DFT results

Task: estimate the PBEsol on HSE06 geometries result for a Zr_Al center in w-AlN (charge 0, spin 1/2, about Cs symmetry, nucleus: Al with 4 N at 1.87 to 1.91 Å, 3.3 Å from the atom with the most spin).
Answer: quadrupole coupling eQVzz/h of ²⁷Al -2.85 MHz and net spin on the atom (in its Voronoi cell) 0.015 electrons

Task: estimate the r²SCAN on HSE06 geometries result for the (C_O–Cu_i) defect complex in alpha-Al2O3 (charge 0, spin 1/2, about C1 symmetry, nucleus: Al with 5 O at 1.84 to 2.12 Å, 1 C at 1.93 Å and 1 Cu at 2.21 Å, 2.21 Å from the atom with the most spin).
Answer: quadrupole coupling eQVzz/h of ²⁷Al -16.5 MHz and net spin on the atom (in its Voronoi cell) 0.010 electrons